Formula, Space group, System, Functional, Remark, Result
hafnium triselenide (HfSe3), P2_1/m, "Rh incorporated on the Hf sublattice, 1 in 8", rev-vdW-DF2, doubtful: it includes the strain energy of another functional's geometry, substitution energy 4.59 eV
NaErCl4 (001), P2/c, 10.2 Å film, PBEsol+SOC, -, surface energy 0.30 J m⁻²